Task: estimate the DFT (LDA) result for the (010) surface of Mg2SSe (space group Pmmn) (16.0 Å film).
Answer: ionization energy 5.08 eV